First-principles data

1. rocksalt titanium monocarbide (Fm3̄m, no. 225): GGA-PBEsol formation energy -0.91 eV/atom; vs experimental value: formation enthalpy = -44.1 kcal/mol, or -0.956 eV/atom (298 K, composition TiC0.996, corrected with newer TiO2 formation heat, combustion calorimetry)
2. Ge₃As₂Se₆ (R3̄m, no. 166): vdW-DF-cx formation energy -0.19 eV/atom
3. antiperovskite Yb₃SnO: r2SCAN+rVV10 formation energy -1.84 eV/atom
4. cyclododecasulfur (sulphur): r2SCAN+rVV10 formation energy 0.01 eV/atom; vs experimental value: S (monoclinic β, P21/c): formation enthalpy = 0.3 kJ/mol, or 0.0031 eV/atom (relative to rhombic sulfur)
5. KSbS₂ (C2/c, no. 15): r2SCAN+rVV10 formation energy -0.87 eV/atom
6. CuZn₂GaTe₄ (I4̄2m, no. 121): HSE06+D3 formation energy -0.43 eV/atom
7. Nb₄VS₈ (P6₃/mmc, no. 194): r2SCAN+rVV10 formation energy -1.39 eV/atom
8. La2Ti2O7 (Cmc21): r²SCAN formation energy -3.65 eV/atom
9. Ru₄Pt₃ (P3̄m1, no. 164), no spin: r²SCAN formation energy 0.00 eV/atom
10. K₂Ta₃Cl₉ (C2/m, no. 12): r²SCAN formation energy -1.75 eV/atom
11. C2S7Cl6 (P-1): r2SCAN+rVV10 formation energy -0.12 eV/atom
12. Ca₈Y (I4/mmm, no. 139): r²SCAN formation energy 0.06 eV/atom